formula & case & functional & remark & result \\
\hline
the reaction SiH3CH3* → SiH2CH3* + H* on Co/Si-terminated CoSi(100) precovered with 3.2 Me-amd per nm² & 1.56 nm² cell, Me-amd: N,N'-dimethylacetamidinate & RPBE//rev-vdW-DF2 & the layer has a lower arrangement that the search missed & energy of the transition state relative to the gas-phase reactant 1.60 eV \\
the reaction O2* → 2 O* on Rh(111) precovered with 1.9 (MeCp) per nm² & 1.57 nm² cell & RPBE//rev-vdW-DF2 & any barrier to entering the layer is left out & energy of the transition state relative to the gas-phase reactant -0.94 eV \\
splitting of Ru(CO)₄* into Ru(CO)₃* and CO* on the (0001) face of ruthenium with preadsorbed hydrogen at 9.8 × 10¹⁴ cm⁻² & 1.02 nm² cell & rev-vdW-DF2 & this method missed its lab check on clean surfaces' barriers & energy of the transition state relative to the gas-phase reactant -3.38 eV \\
reaction HF* → F* + H* on Si-terminated C54-TiSi₂(111) precovered with 15.4 F per nm² & 1.36 nm² cell & optB88-vdW//rev-vdW-DF2 & the same calculation in rev-vdW-DF2 missed its lab check on clean surfaces' barriers; the layer has a lower arrangement that the search missed; the surface itself rearranges; counts from the reactant's rearranged layer; may include a further rebuilding of the surface & energy of the transition state relative to the gas-phase reactant 0.23 eV; energy of the transition state less that on the clean surface, both relative to the gas 0.17 eV \\